- ordered In₀.₅GaAl₀.₅S₃ [R3]: PBE theoretical smallest direct gap 0.887 eV
- Pb3HfTi2O9 [Pmm2]: SCAN (remark: doubtful) mean electron mass 1.22 electron masses
- La₂InPbSi₂ [Imm2]: PBEsol volume 26.0 Å³ per atom
- Hf₂ZrNbN₄ [Cmmm]: PBEsol lowest optical phonon at the zone centre (negative if imaginary) 109.0 cm⁻¹
- MgCd2SnO4 [Amm2], -2% uniaxial strain along [010]: HSE06@PBE theoretical smallest direct gap 1.084 eV
- CoNi2GeSi2 [Pm]: LAK volume 12.0 Å³ per atom
- HfSnSi₂O₈ [I-4m2], -1% uniaxial strain parallel to [001]: PBEsol mean transverse strain 0.327 %
- TaWCrN₃ [P3m1]: r2SCAN volume 10.1 Å³ per atom
- AgAlOSe [Pmm2]: PBE+D3(BJ) energy of formation -0.75 eV per atom
- ordered Ge₀.₂₅Si₀.₇₅O₂ [C2]: TPSS theoretical band gap 5.19 eV
- ordered Si₀.₅Sn₀.₅ [P6₃mc]: PBE theoretical smallest direct gap 0.199 eV
- NbWSSe₃ [P3m1], (0001) plane strained biaxially by -0.5%: LDA density of states within about 0.2 eV of the Fermi level 0.463 states/eV per atom